* ordered PbZr0.5Ti0.5O3 (No. 38), at a pressure of 5 GPa: DFT-LDA calculated minimum direct band gap 2.210 eV
* MgCdSSe (P3m1), +2.4% biaxial strain in the (10-10) plane, other dimensions held: HSE06@PBE calculated minimum direct band gap 1.973 eV